Computed values

(111) face of silicon with one hydrogen atom bonded to each outermost atom, recoil ejection of H from the surface, kick 50° from the outward normal at a random open azimuth to the H atom, which has 1 H-Si bond to the surface and is outermost, 1.15 nm² cell at 0 K by HSE06 on r²SCAN geometries (remark: the same calculation in r2SCAN missed its lab check on differences between elements' cohesive energies) → ΔE for removal of neutral H to infinity (all atoms frozen) 3.50 eV
initially bare monoclinic HfO2(-111), then modified (O replaced by 2 Br: 3.1 per nm²), recoil ejection of Hf from the surface, kick along the outward normal to the Hf atom, which has 5 Hf-O and 2 Hf-Br bonds to the surface and lies 2.43 Å below the highest atom, 1.31 nm² cell at 0 K by PBEsol on r²SCAN geometries (remark: not checked against measurements) → ΔE for removal of neutral Hf to infinity (all atoms frozen) 23.21 eV
α-phase Al2O3(0001), bare before modification, O replaced by 2 F, 7.3 per nm², recoil ejection of AlF from the surface, kick along the outward normal to the group AlF as a whole with ligands that it shared with its neighbours, which has 2 Al-O, 3 Al-F and 1 F-Al bonds to the surface and whose Al lies 1.30 Å below the highest atom, 1.37 nm² cell at 0 K by r²SCAN+rVV10 on r²SCAN geometries (remark: not checked against measurements) → frozen-geometry removal energy E_rem of neutral AlF 13.99 eV